Computed values

monoclinic Au₂Ba₄AsP (P2/m, monoclinic) | HISS | calculated band gap 1.20 eV
orthorhombic InAl₃Si₂O₁₀ (Pnn2, orthorhombic) | HSE | calculated band gap 5.95 eV